Computed values

Formula & System & Method & Remark & Result \\
\hline
atomic Cl adsorbed on Al/Cu-terminated θ-CuAl2(101) & - & rev-vdW-DF2 & - & shortest bond from adsorbate Cl to surface Al 2.22 Å; shortest bond from adsorbate Cl to surface Cu 2.52 Å \\
SiHCl3 on an initially clean (10-10) surface of AlN & coverage 1.08 per nm², intact & r2SCAN+rVV10 & partly dissociated, with a bond stretched by over 18%; at best metastable, as a reacted form is lower in r2SCAN+rVV10 & shortest bond from adsorbate Cl to surface Al 2.26 Å; shortest bond from adsorbate Si to surface N 1.72 Å; shortest bond from adsorbate H to surface Al 1.72 Å; largest change in Si-Cl bond length on adsorption 0.484 Å; largest change in Si-H bond length on adsorption 0.236 Å \\